Computed values

hybrid DFT (HSE06) predicts that La3Zn3SiGe2 [R32] has a calculated band gap of 0.00 eV. DFT (PBEsol) predicts that LaSrS2F [P4/nmm, tetragonal] has a calculated band gap of 0.20 eV. TM gives Al3GaN3Sb [P3m1, trigonal] a calculated band gap of 0.00 eV. DFT (r2SCAN) predicts that MgZrIrIn intermetallic [F-43m, cubic] (-3% uniaxial strain along [110]) has a calculated band gap of 0.79 eV. GW (G₀W₀@HSE06) predicts that Hg3Se2Te [C2] has a calculated band gap of 1.13 eV. RS-DDH gives the mercury magnesium sulfide HgMg2S3 [Cm, monoclinic] a calculated band gap of 2.46 eV. hybrid DFT (HSE06) gives Ba2Sr2Bi2O [I4/mmm] a calculated band gap of 1.17 eV. hybrid DFT (HSE06) predicts that Mo3Cu intermetallic [P2/m, monoclinic] (on the lattice of Mo3Ag) has a calculated band gap of 0.00 eV. DFT (r2SCAN) gives δ′-Ti2N [I41/amd, tetragonal] (+2% biaxial strain in the (001) plane) a calculated band gap of 0.00 eV. DD-r²SCANH predicts that K2Tl2Se3S [Fmm2] has a calculated band gap of 2.33 eV. r²SCAN+D3(BJ)-ATM gives ordered Mg0.5Zn0.5Te [Pmc21, orthorhombic] (+2.4% biaxial strain in the (100) plane) a calculated band gap of 1.96 eV. B1WC gives Ga6PAs5 [C222] (on the lattice of Al6PAs5) a calculated band gap of 1.38 eV. DFT (PBEsol) predicts that M'-type TaGdO4 (-2% biaxial strain in the (001) plane) has a calculated band gap of 3.50 eV. DFT (r2SCAN) gives ZrNbV4 intermetallic [F-43m, cubic] (+0.5% uniaxial strain along [111]) a calculated band gap of 0.00 eV. HSE06+D3(BJ) gives ordered Al0.5Ga0.5Se [Cm, monoclinic] (on the lattice of AlGaTe2) a calculated band gap of 1.82 eV. optB88-vdW predicts that Lu3YO6 [P3m1] (on the lattice of La3YO6) has a calculated band gap of 3.08 eV. hybrid DFT (HSE06) gives wolframite-type NbGaO4 a calculated band gap of 4.68 eV. hybrid DFT (HSE06) gives Zr2MnRh [P4/mmm] a calculated band gap of 0.00 eV. DFT (PBEsol) predicts that Y2ScInN4 [Cmmm] (-3% uniaxial strain along [010]) has a calculated band gap of 0.61 eV. r²SCAN0 gives the zirconium sulfide ZrS2 [R-3m, rhombohedral] (+3% biaxial strain in the (0001) plane, other dimensions held) a calculated band gap of 2.68 eV. In experiments on ZrS2 (P-3m1), the band gap is 1.68 eV (n-type). hybrid DFT (HSE06) gives Sr5Mg intermetallic [P-6m2, hexagonal] a calculated band gap of 0.00 eV. hybrid DFT (HSE06) predicts that Ti4AlSnC2 [P-6m2] has a calculated band gap of 0.00 eV. DFT (r2SCAN) predicts that ScAg2Sb [P4/mmm] has a calculated band gap of 0.00 eV. DFT (PBEsol) gives Ga2CuAgS2Te2 [C2, monoclinic] a calculated band gap of 0.30 eV.